{"formula": "NaMg4Sb3", "sg": "R-3m", "xc": "DFT-PBEsol", "bulk modulus [GPa]": 31}
{"formula": "TaAu2", "sg": "P6/mmm", "xc": "DFT-r2SCAN", "volume [Å³ per atom]": 17.1}
{"formula": "Fr2KScBr2Cl4", "sg": "I4/mmm", "xc": "PET-MAD-S 1.6 (machine-learned potential)", "volume [Å³ per atom]": 34.8}
{"formula": "ordered SiS0.5Te1.5", "sg": "Cm", "xc": "r2SCAN+D3(BJ)", "hole mass (harmonic mean over directions) [m_e]": 1.381}
{"formula": "Rh3Zn", "sg": "P4/mmm", "xc": "DFT-HSE06", "energy of formation [eV per atom]": -0.20}
{"formula": "Be2CdZn3Te6", "sg": "P3m1", "xc": "r2SCAN+D4", "remark": "doubtful: it includes the strain energy of another functional's geometry", "energy of formation [eV per atom]": -0.48}
{"formula": "Cr4N", "sg": "Cmmm", "xc": "AM05", "volume [Å³ per atom]": 10.1}
{"formula": "Mg2In2O5", "sg": "R3m", "xc": "MACE-MPA-0 (machine-learned potential)", "bulk modulus [GPa]": 122}
{"formula": "magnesium tetraphosphide", "sg": "P21/c", "case": "pressurized to 5 GPa", "xc": "DFT-PBEsol", "lowest optical phonon at the zone centre (negative if imaginary) [cm⁻¹]": 119.2, "mean lattice thermal conductivity at 300 K [W/(m K)]": 10.58, "mean lattice thermal conductivity at 300 K with a single isotope of each element [W/(m K)]": 10.68}
{"formula": "ordered Sr0.5Ca0.5O", "sg": "P4/mmm", "xc": "r2SCAN+D4", "mean electronic relative permittivity": 3.533, "long-wavelength refractive index (mean over directions)": 1.880, "birefringence (extraordinary less ordinary index)": 0.001}
{"formula": "Y4Hf3ZrSb4", "sg": "C2/m", "xc": "GAM", "energy of formation [eV per atom]": -0.52}
{"formula": "ordered ZnSe0.25Te0.75", "sg": "P4/mmm", "xc": "SevenNet-0 (machine-learned potential)", "volume [Å³ per atom]": 22.9}